First-principles data

glassy Se₈₁Si₁₁Te₈ | r2SCAN with HSE06's shift (remark: a learned potential made the glass) | refractive index at 1550 nm: 2.599
melt-quenched amorphous Co₇₁Ta₂₀Zr₉ | r2SCAN (remark: a learned potential made the glass) | harmonic heat capacity (500 K): 0.282 J/(g K) | harmonic heat capacity (600 K): 0.284 J/(g K)